{"formula": "the gas-phase ion-pair formation e⁻ + Me2C=CH2 → CH3CCH2⁺ + CH3⁻ + e⁻", "case": "parent molecule: isobutene", "xc": "ωB97M-V//ωB97X-D3(BJ)", "remark": "not checked against measurements", "thermochemical threshold energy at 0 K [eV]": 11.51}
{"formula": "the gas-phase dissociative electron attachment e⁻ + ZrCl2(OH)2 → ZrCl2(OH)⁻ + OH", "xc": "B2GP-PLYP-D3(BJ)//ωB97X-D3(BJ)", "remark": "not checked against measurements", "thermochemical threshold energy at 0 K [eV]": 4.44}
{"formula": "the gas-phase ion-pair formation e⁻ + W(NtBu)(NMe2) → W(NMe2)⁻ + NtBu⁺ (rearranged) + e⁻", "xc": "r2SCAN-D4//ωB97X-D3(BJ)", "remark": "not checked against measurements; a ground state's spin is unsure", "thermochemical threshold energy at 0 K [eV]": 10.93}
{"formula": "gas-phase dissociative ionization e⁻ + Sn(nBu)Cl3 → Sn(nBu)Cl2⁺ + Cl + 2 e⁻", "xc": "r2SCAN-D4//ωB97X-D3(BJ)", "remark": "not checked against measurements", "thermochemical threshold energy at 0 K [eV]": 11.03}
{"formula": "neutral H-loss channel leading to rearranged HfH2(SH)⁻ in gas-phase DEA to HfH3(SH)", "xc": "CCSD(T)//ωB97X-D3(BJ)", "remark": "not checked against measurements", "thermochemical threshold energy at 0 K [eV]": -0.13}
{"formula": "gas-phase dissociative ionization e⁻ + Ti(NMe2)2(OH)2 → Ti(NMe2)(OH)2 + NMe2⁺ + 2 e⁻", "xc": "r2SCAN-D4//ωB97X-D3(BJ)", "remark": "not checked against measurements; a ground state's spin is unsure; the ion is taken intact, though it has a lower isomer", "thermochemical threshold energy at 0 K [eV]": 11.70}
{"formula": "gas-phase dissociative ionization e⁻ + Mo(CO)4(PMe3) → Mo(CO)3(PMe3) + CO⁺ + 2 e⁻", "xc": "r2SCAN-D4//ωB97X-D3(BJ)", "remark": "not checked against measurements", "thermochemical threshold energy at 0 K [eV]": 15.65}
{"formula": "reaction Ir(C2H4)2(g) + e⁻ → Ir(C2H4)⁺(g) + C2H4(g) + 2e⁻", "xc": "r2SCAN-D4//ωB97X-D3(BJ)", "remark": "not checked against measurements", "thermochemical threshold energy at 0 K [eV]": 10.02}
{"formula": "Br atom elimination from CFBr3 upon gas-phase electron capture to leave the CFBr2⁻ anion", "xc": "r2SCAN-D4//ωB97X-D3(BJ)", "remark": "not checked against measurements", "thermochemical threshold energy at 0 K [eV]": 0.09}
{"formula": "gas-phase dissociative ionization e⁻ + NiCpF → NiF⁺ + Cp + 2 e⁻", "xc": "ωB97M-V//ωB97X-D3(BJ)", "remark": "not checked against measurements", "thermochemical threshold energy at 0 K [eV]": 12.78}
{"formula": "gas-phase ion-pair formation e⁻ + YH(NHMe)2 → Y(NHMe)2⁺ + H⁻ + e⁻", "xc": "B2GP-PLYP-D3(BJ)//ωB97X-D3(BJ)", "remark": "not checked against measurements", "thermochemical threshold energy at 0 K [eV]": 7.72}
{"formula": "the gas-phase dissociative ionization e⁻ + GaMe2(NHtBu) → GaMe(NHtBu)⁺ + CH3 + 2 e⁻", "xc": "r2SCAN-D4//ωB97X-D3(BJ)", "remark": "not checked against measurements", "thermochemical threshold energy at 0 K [eV]": 8.89}
{"formula": "gas-phase dissociative ionization e⁻ + GeH2(py) → GeH2 + pyridine⁺ + 2 e⁻", "case": "py: pyridine", "xc": "r2SCAN-D4//ωB97X-D3(BJ)", "remark": "not checked against measurements", "thermochemical threshold energy at 0 K [eV]": 10.00}
{"formula": "gas-phase dissociative ionization e⁻ + IrCp(CO)(SMe2) → IrCp(CO) + Me2S⁺ + 2 e⁻", "xc": "r2SCAN-D4//ωB97X-D3(BJ)", "remark": "not checked against measurements; a ground state's spin is unsure", "thermochemical threshold energy at 0 K [eV]": 10.53}
{"formula": "gas-phase ion-pair dissociation e⁻ + GeH3I → GeH2I⁺ + H⁻ + e⁻", "xc": "r2SCAN-D4//ωB97X-D3(BJ)", "remark": "not checked against measurements", "thermochemical threshold energy at 0 K [eV]": 10.42}
{"formula": "the gas-phase dissociative ionization e⁻ + Ge(OH)(acac) → Ge(acac) + OH⁺ + 2 e⁻", "case": "acac: acetylacetonato", "xc": "ωB97M-V//ωB97X-D3(BJ)", "remark": "not checked against measurements", "thermochemical threshold energy at 0 K [eV]": 17.43}
{"formula": "gas-phase dissociative ionization e⁻ + SbH2Me → SbH2 + CH3⁺ + 2 e⁻", "xc": "r2SCAN-D4//ωB97X-D3(BJ)", "remark": "not checked against measurements", "thermochemical threshold energy at 0 K [eV]": 12.33}
{"formula": "the gas-phase dissociative ionization e⁻ + Si(CF3)Cl → Si(CF3)⁺ (rearranged) + Cl + 2 e⁻", "xc": "CCSD(T)//ωB97X-D3(BJ)", "remark": "not checked against measurements", "thermochemical threshold energy at 0 K [eV]": 11.03}
{"formula": "the gas-phase dissociative ionization e⁻ + GeH2(iBu) → GeH2 + iBu⁺ (rearranged) + 2 e⁻", "xc": "CCSD(T)//ωB97X-D3(BJ)", "remark": "not checked against measurements", "thermochemical threshold energy at 0 K [eV]": 8.67}
{"formula": "gas-phase dissociative ionization e⁻ + SnMe2Br → SnMe2 + Br⁺ + 2 e⁻", "xc": "B2GP-PLYP-D3(BJ)//ωB97X-D3(BJ)", "remark": "not checked against measurements", "thermochemical threshold energy at 0 K [eV]": 14.11}
{"formula": "the gas-phase dissociative ionization e⁻ + LuMe → Lu⁺ + CH3 + 2 e⁻", "xc": "ωB97M-V//ωB97X-D3(BJ)", "remark": "not checked against measurements", "thermochemical threshold energy at 0 K [eV]": 8.47}
{"formula": "gas-phase ion-pair formation e⁻ + IrCp(PH3) → IrCp⁻ + PH3⁺ + e⁻", "xc": "B2GP-PLYP-D3(BJ)//ωB97X-D3(BJ)", "remark": "not checked against measurements", "thermochemical threshold energy at 0 K [eV]": 11.09}
{"formula": "gas-phase dissociative electron attachment e⁻ + SnMe3F → SnMe2F⁻ + CH3", "xc": "r2SCAN-D4//ωB97X-D3(BJ)", "remark": "not checked against measurements", "thermochemical threshold energy at 0 K [eV]": 0.65}
{"formula": "gas-phase dissociative electron attachment e⁻ + HfCpBr3 → HfBr3 + Cp⁻", "xc": "B2GP-PLYP-D3(BJ)//ωB97X-D3(BJ)", "remark": "not checked against measurements", "thermochemical threshold energy at 0 K [eV]": 2.91}